{"formula": "gas-phase reaction GaMe2(iPr-amd) → GaMe2 + iPr-amd", "case": "iPr-amd: N,N'-diisopropylacetamidinato", "xc": "a collision-limit estimate on ωB97M-V//PBE0-D3(BJ)", "remark": "not checked against measurements", "log10 of an upper bound on the high-pressure rate constant in s⁻¹ (200 °C)": -25.4, "log10 of an upper bound on the high-pressure rate constant in s⁻¹ (300 °C)": -17.4, "log10 of an upper bound on the high-pressure rate constant in s⁻¹ (400 °C)": -11.8}
{"formula": "gas-phase reaction AsMe2(CF3) → AsMe2 + CF3", "xc": "a collision-limit estimate on ωB97M-V//PBE0-D3(BJ)", "remark": "not checked against measurements", "log10 of an upper bound on the high-pressure rate constant in s⁻¹ (200 °C)": -12.3, "log10 of an upper bound on the high-pressure rate constant in s⁻¹ (300 °C)": -6.9, "log10 of an upper bound on the high-pressure rate constant in s⁻¹ (400 °C)": -3.0}
{"formula": "gas-phase reaction ZnF(OH) → Zn(OH) + F", "xc": "a collision-limit estimate on PBE0-D3(BJ)", "remark": "not checked against measurements", "log10 of an upper bound on the high-pressure rate constant in s⁻¹ (200 °C)": -37.7, "log10 of an upper bound on the high-pressure rate constant in s⁻¹ (300 °C)": -28.2, "log10 of an upper bound on the high-pressure rate constant in s⁻¹ (400 °C)": -21.5}
{"formula": "gas-phase reaction InEtCl2 → InEtCl + Cl", "xc": "a collision-limit estimate on ωB97M(2)//PBE0-D3(BJ)", "remark": "not checked against measurements", "log10 of an upper bound on the high-pressure rate constant in s⁻¹ (200 °C)": -24.8, "log10 of an upper bound on the high-pressure rate constant in s⁻¹ (300 °C)": -17.4, "log10 of an upper bound on the high-pressure rate constant in s⁻¹ (400 °C)": -12.2}
{"formula": "gas-phase reaction TaF4Br → TaF4 + Br", "xc": "a collision-limit estimate on PBE0-D3(BJ)", "remark": "not checked against measurements", "log10 of an upper bound on the high-pressure rate constant in s⁻¹ (200 °C)": -20.9, "log10 of an upper bound on the high-pressure rate constant in s⁻¹ (300 °C)": -14.3, "log10 of an upper bound on the high-pressure rate constant in s⁻¹ (400 °C)": -9.7}
{"formula": "the gas-phase reaction Ru(EtCp)Et(CO)2 → Ru(EtCp)(CO)2 + Et", "xc": "a collision-limit estimate on PBE0-D3(BJ)", "remark": "not checked against measurements", "log10 of an upper bound on the high-pressure rate constant in s⁻¹ (200 °C)": -2.5, "log10 of an upper bound on the high-pressure rate constant in s⁻¹ (300 °C)": 1.5, "log10 of an upper bound on the high-pressure rate constant in s⁻¹ (400 °C)": 4.3}
{"formula": "gas-phase reaction La(NMe2)3 → La(NMe2)2 + NMe2", "xc": "a collision-limit estimate on r2SCAN-D4//PBE0-D3(BJ)", "remark": "not checked against measurements", "log10 of an upper bound on the high-pressure rate constant in s⁻¹ (200 °C)": -14.5, "log10 of an upper bound on the high-pressure rate constant in s⁻¹ (300 °C)": -8.5, "log10 of an upper bound on the high-pressure rate constant in s⁻¹ (400 °C)": -4.3}
{"formula": "the gas-phase reaction Rh(thd)(CO)2 → Rh(thd)(CO) + CO", "case": "thd: 2,2,6,6-tetramethyl-3,5-heptanedionato", "xc": "a collision-limit estimate on PBE0-D3(BJ)", "remark": "not checked against measurements", "log10 of an upper bound on the high-pressure rate constant in s⁻¹ (200 °C)": -6.5, "log10 of an upper bound on the high-pressure rate constant in s⁻¹ (300 °C)": -2.2, "log10 of an upper bound on the high-pressure rate constant in s⁻¹ (400 °C)": 0.9}
{"formula": "gas-phase reaction GeH3Br → GeH2Br + H", "xc": "a collision-limit estimate on ωB97M-V//PBE0-D3(BJ)", "remark": "not checked against measurements", "log10 of an upper bound on the high-pressure rate constant in s⁻¹ (200 °C)": -20.4, "log10 of an upper bound on the high-pressure rate constant in s⁻¹ (300 °C)": -13.8, "log10 of an upper bound on the high-pressure rate constant in s⁻¹ (400 °C)": -9.2}
{"formula": "gas-phase reaction Pb(NMe2) → Pb + NMe2", "xc": "a collision-limit estimate on ωB97M(2)//PBE0-D3(BJ)", "remark": "not checked against measurements; spin-orbit coupling is treated only roughly", "log10 of an upper bound on the high-pressure rate constant in s⁻¹ (200 °C)": -0.3, "log10 of an upper bound on the high-pressure rate constant in s⁻¹ (300 °C)": 2.5, "log10 of an upper bound on the high-pressure rate constant in s⁻¹ (400 °C)": 4.5}
{"formula": "gas-phase reaction Zn(iPr-fmd)2 → Zn(iPr-fmd) + iPr-fmd", "case": "iPr-fmd: N,N'-diisopropylformamidinato", "xc": "a collision-limit estimate on ωB97M(2)//PBE0-D3(BJ)", "remark": "not checked against measurements", "log10 of an upper bound on the high-pressure rate constant in s⁻¹ (200 °C)": -20.5, "log10 of an upper bound on the high-pressure rate constant in s⁻¹ (300 °C)": -13.1, "log10 of an upper bound on the high-pressure rate constant in s⁻¹ (400 °C)": -7.9}
{"formula": "gas-phase reaction [AlH2Br]2 → 2 AlH2Br", "xc": "a collision-limit estimate on CCSD(T)//PBE0-D3(BJ)", "remark": "not checked against measurements", "log10 of an upper bound on the high-pressure rate constant in s⁻¹ (200 °C)": 3.8, "log10 of an upper bound on the high-pressure rate constant in s⁻¹ (300 °C)": 6.2, "log10 of an upper bound on the high-pressure rate constant in s⁻¹ (400 °C)": 7.8}
{"formula": "gas-phase reaction [ScCl3]2 → 2 ScCl3", "xc": "a collision-limit estimate on ωB97M(2)//PBE0-D3(BJ)", "remark": "not checked against measurements", "log10 of an upper bound on the high-pressure rate constant in s⁻¹ (200 °C)": -4.4, "log10 of an upper bound on the high-pressure rate constant in s⁻¹ (300 °C)": -0.4, "log10 of an upper bound on the high-pressure rate constant in s⁻¹ (400 °C)": 2.4}
{"formula": "gas-phase reaction Si(NMe2)3(OiPr) → Si(NMe2)3 + OiPr", "xc": "a collision-limit estimate on CCSD(T)//PBE0-D3(BJ)", "remark": "not checked against measurements", "log10 of an upper bound on the high-pressure rate constant in s⁻¹ (200 °C)": -36.5, "log10 of an upper bound on the high-pressure rate constant in s⁻¹ (300 °C)": -26.4, "log10 of an upper bound on the high-pressure rate constant in s⁻¹ (400 °C)": -19.4}
{"formula": "gas-phase reaction InCl(OiPr)2 → InCl(OiPr) + OiPr", "xc": "a collision-limit estimate on ωB97M-V//PBE0-D3(BJ)", "remark": "not checked against measurements", "log10 of an upper bound on the high-pressure rate constant in s⁻¹ (200 °C)": -12.5, "log10 of an upper bound on the high-pressure rate constant in s⁻¹ (300 °C)": -6.7, "log10 of an upper bound on the high-pressure rate constant in s⁻¹ (400 °C)": -2.7}
{"formula": "the gas-phase reaction Hf(OMe)4(SMe2) → Hf(OMe)4 + Me2S", "xc": "a collision-limit estimate on ωB97M(2)//PBE0-D3(BJ)", "remark": "not checked against measurements", "log10 of an upper bound on the high-pressure rate constant in s⁻¹ (200 °C)": 12.8}
{"formula": "the gas-phase reaction MoO2Cl2(SMe2) → MoO2Cl2 + Me2S", "xc": "a collision-limit estimate on CCSD(T)//PBE0-D3(BJ)", "remark": "not checked against measurements", "log10 of an upper bound on the high-pressure rate constant in s⁻¹ (200 °C)": 11.9, "log10 of an upper bound on the high-pressure rate constant in s⁻¹ (300 °C)": 13.0}
{"formula": "gas-phase reaction Cu(nacnac)(PEt3) → Cu(nacnac) + PEt3", "case": "nacnac: N,N'-dimethyl-2,4-pentanediiminato", "xc": "a collision-limit estimate on ωB97M-V//PBE0-D3(BJ)", "remark": "not checked against measurements", "log10 of an upper bound on the high-pressure rate constant in s⁻¹ (200 °C)": 3.1, "log10 of an upper bound on the high-pressure rate constant in s⁻¹ (300 °C)": 5.9, "log10 of an upper bound on the high-pressure rate constant in s⁻¹ (400 °C)": 7.9}
{"formula": "gas-phase reaction Sc(hmds)3 → Sc(hmds)2 + hmds", "case": "hmds: bis(trimethylsilyl)amido", "xc": "a collision-limit estimate on ωB97M-V//PBE0-D3(BJ)", "remark": "not checked against measurements", "log10 of an upper bound on the high-pressure rate constant in s⁻¹ (200 °C)": -30.0, "log10 of an upper bound on the high-pressure rate constant in s⁻¹ (300 °C)": -20.8, "log10 of an upper bound on the high-pressure rate constant in s⁻¹ (400 °C)": -14.3}
{"formula": "gas-phase reaction AlMe2Br → AlMe2 + Br", "xc": "a collision-limit estimate on ωB97M(2)//PBE0-D3(BJ)", "remark": "not checked against measurements", "log10 of an upper bound on the high-pressure rate constant in s⁻¹ (200 °C)": -32.9, "log10 of an upper bound on the high-pressure rate constant in s⁻¹ (300 °C)": -24.3, "log10 of an upper bound on the high-pressure rate constant in s⁻¹ (400 °C)": -18.3}
{"formula": "gas-phase reaction WBr6 → WBr5 + Br", "xc": "a collision-limit estimate on PBE0-D3(BJ)", "remark": "not checked against measurements; spin-orbit coupling is treated only roughly", "log10 of an upper bound on the high-pressure rate constant in s⁻¹ (200 °C)": 2.6, "log10 of an upper bound on the high-pressure rate constant in s⁻¹ (300 °C)": 5.2, "log10 of an upper bound on the high-pressure rate constant in s⁻¹ (400 °C)": 7.0}
{"formula": "gas-phase reaction [V(SH)4]2 → 2 V(SH)4", "xc": "a collision-limit estimate on ωB97M-V//PBE0-D3(BJ)", "remark": "not checked against measurements; a ground state's spin is unsure; at the collision or kT/h limit", "log10 of an upper bound on the high-pressure rate constant in s⁻¹ (300 °C)": 13.1, "log10 of an upper bound on the high-pressure rate constant in s⁻¹ (400 °C)": 13.1}
{"formula": "gas-phase reaction Zr(NEtMe)(OMe)3 → Zr(OMe)3 + NEtMe", "xc": "a collision-limit estimate on ωB97M(2)//PBE0-D3(BJ)", "remark": "not checked against measurements", "log10 of an upper bound on the high-pressure rate constant in s⁻¹ (200 °C)": -18.8, "log10 of an upper bound on the high-pressure rate constant in s⁻¹ (300 °C)": -11.9, "log10 of an upper bound on the high-pressure rate constant in s⁻¹ (400 °C)": -7.1}
{"formula": "the gas-phase reaction NbCl5(OH2) → NbCl5 + H2O", "xc": "a collision-limit estimate on ωB97M-V//PBE0-D3(BJ)", "remark": "not checked against measurements", "log10 of an upper bound on the high-pressure rate constant in s⁻¹ (200 °C)": 9.4, "log10 of an upper bound on the high-pressure rate constant in s⁻¹ (300 °C)": 10.6, "log10 of an upper bound on the high-pressure rate constant in s⁻¹ (400 °C)": 11.4}
{"formula": "the gas-phase reaction HfMe(OMe)3 → HfMe(OMe)2 + OMe", "xc": "a collision-limit estimate on PBE0-D3(BJ)", "remark": "not checked against measurements", "log10 of an upper bound on the high-pressure rate constant in s⁻¹ (200 °C)": -34.2, "log10 of an upper bound on the high-pressure rate constant in s⁻¹ (300 °C)": -24.8, "log10 of an upper bound on the high-pressure rate constant in s⁻¹ (400 °C)": -18.1}
{"formula": "gas-phase reaction WCl2(OH)4 → WCl2(OH)3 + OH", "xc": "a collision-limit estimate on ωB97M(2)//PBE0-D3(BJ)", "remark": "not checked against measurements", "log10 of an upper bound on the high-pressure rate constant in s⁻¹ (200 °C)": -16.1, "log10 of an upper bound on the high-pressure rate constant in s⁻¹ (300 °C)": -10.1, "log10 of an upper bound on the high-pressure rate constant in s⁻¹ (400 °C)": -5.9}
{"formula": "gas-phase reaction Ti(MeCp)(OMe)3 → Ti(MeCp)(OMe)2 + OMe", "xc": "a collision-limit estimate on PBE0-D3(BJ)", "remark": "not checked against measurements", "log10 of an upper bound on the high-pressure rate constant in s⁻¹ (200 °C)": -17.0, "log10 of an upper bound on the high-pressure rate constant in s⁻¹ (300 °C)": -10.6, "log10 of an upper bound on the high-pressure rate constant in s⁻¹ (400 °C)": -6.1}
{"formula": "gas-phase reaction Rh(C5Me5)(chd) → Rh(C5Me5) + chd", "case": "chd: 1,3-cyclohexadiene", "xc": "a collision-limit estimate on CCSD(T)//PBE0-D3(BJ)", "remark": "not checked against measurements", "log10 of an upper bound on the high-pressure rate constant in s⁻¹ (200 °C)": -21.0, "log10 of an upper bound on the high-pressure rate constant in s⁻¹ (300 °C)": -13.8, "log10 of an upper bound on the high-pressure rate constant in s⁻¹ (400 °C)": -8.7}
{"formula": "gas-phase reaction NiCl2(SMe2) → NiCl2 + Me2S", "xc": "a collision-limit estimate on CCSD(T)//PBE0-D3(BJ)", "remark": "not checked against measurements; the program warned about an electronic state", "log10 of an upper bound on the high-pressure rate constant in s⁻¹ (200 °C)": 3.4, "log10 of an upper bound on the high-pressure rate constant in s⁻¹ (300 °C)": 5.7, "log10 of an upper bound on the high-pressure rate constant in s⁻¹ (400 °C)": 7.3}
{"formula": "gas-phase reaction Nb(SiMe3)F4 → NbF4 + SiMe3", "xc": "a collision-limit estimate on ωB97M-V//PBE0-D3(BJ)", "remark": "not checked against measurements", "log10 of an upper bound on the high-pressure rate constant in s⁻¹ (200 °C)": -2.9, "log10 of an upper bound on the high-pressure rate constant in s⁻¹ (300 °C)": 0.9, "log10 of an upper bound on the high-pressure rate constant in s⁻¹ (400 °C)": 3.6}
{"formula": "gas-phase reaction [InMe2(OH)]2 → 2 InMe2(OH)", "xc": "a collision-limit estimate on ωB97M(2)//PBE0-D3(BJ)", "remark": "not checked against measurements", "log10 of an upper bound on the high-pressure rate constant in s⁻¹ (200 °C)": -2.3, "log10 of an upper bound on the high-pressure rate constant in s⁻¹ (300 °C)": 1.6, "log10 of an upper bound on the high-pressure rate constant in s⁻¹ (400 °C)": 4.4}
{"formula": "gas-phase reaction Pt(acnac)2 → Pt(acnac) + acnac", "case": "acnac: 4-methylamino-3-penten-2-onato", "xc": "a collision-limit estimate on ωB97M(2)//PBE0-D3(BJ)", "remark": "not checked against measurements", "log10 of an upper bound on the high-pressure rate constant in s⁻¹ (200 °C)": -32.3, "log10 of an upper bound on the high-pressure rate constant in s⁻¹ (300 °C)": -22.8, "log10 of an upper bound on the high-pressure rate constant in s⁻¹ (400 °C)": -16.1}